Q: What does HSE06 ΔSCF on r2SCAN geometries give for a Ga atom (with a share of the trapped electrons; neighbours O at 1.90, 1.92 and 1.93 Å; nearest metal Ga at 2.42 Å; 1.61 Å from the defect) at an O vacancy with one H 3.6 Å away (charge -1; as H on metal; the missing O was bonded to 2 Ga and 1 Zn; the metals nearest to the vacant site are Ga at 1.5 Å, Ga at 1.6 Å, Zn at 2.1 Å, Ga at 3.2 Å and Ga at 3.2 Å) in amorphous GaZnO_x (Ga/Zn = 2/1) (remark: not checked against measurements; a learned potential made the glass; metals trap two of the electrons; includes a lasting rearrangement of the glass; without the cell's charged background, about 0.2 eV higher per unit of positive charge)?
A: The core-level Ga 2p binding-energy shift (relative to its element's mean in the defect-free film) is -0.59 eV.

Task: estimate the DD-r2SCAN result for Be on Ga's site next to a vacancy of Ga in wurtzite GaN [P63mc] (net spin 3 μB at charge -1 and 2 μB at charge -2, in a metastable form at charge -2) (remark: the spin is unsure).
Answer: mass-weighted displacement ΔQ between the charge states (-1/-2) 1.74 amu^½ Å and largest displacement of an atom between the charge states (-1/-2) 0.13 Å

Task: estimate the PBE0-D3(BJ)/SMD//B3LYP-D4 result for the aqueous cleavage of the Zr-O bond of Zr(OH)3-OZr(OH)3 (a cluster model of ZrO2) by H2O2 (keeping its O-O bond) (3 further explicit waters, etchant at 1 mol/L, a path on which the metal first binds the new group) (remark: this method missed its lab check; includes the metal's uptake of water; the metal may hold too few waters; forms with a further bridge, which can be much lower, were left out).
Answer: Gibbs energy of the reactant complex relative to the separated reactants (25 °C) -45.3 kJ/mol, Gibbs energy of the first transition state relative to the separated reactants (Zr-O forms, 25 °C) -30.5 kJ/mol, Gibbs energy of the first intermediate relative to the separated reactants (with the bond whole and a new group other than water on the metal, 25 °C) -47.7 kJ/mol, Gibbs energy of the second transition state relative to the separated reactants (H transfer, 25 °C) -48.7 kJ/mol, Gibbs energy of the second intermediate relative to the separated reactants (with the bond whole and a new group other than water on the metal, 25 °C) -74.4 kJ/mol and Gibbs energy of the third transition state relative to the separated reactants (Zr-O forms, Zr-O breaks and H transfer, 25 °C) -26.8 kJ/mol

Task: estimate the binary-encounter-Bethe (BEB) theory on Hartree-Fock orbitals with an ωB97M-V threshold result for gaseous CoI(CO)2 (name: dicarbonyliodocobalt) (remark: not checked against measurements; its ionization threshold is unsure).
Answer: electron-impact ionization rate coefficient (Maxwellian electrons, kT = 2 eV) 8.1e-16 m³/s, electron-impact ionization rate coefficient (Maxwellian electrons, kT = 3 eV) 5e-15 m³/s and electron-impact ionization rate coefficient (Maxwellian electrons, kT = 5 eV) 2.5e-14 m³/s